First-principles data

- KRbU2O6 [Fm-3m]: PBEsol maximum atom-resolved spin moment 1.053 μ_B, median photon energy of the optical transitions 6.478 eV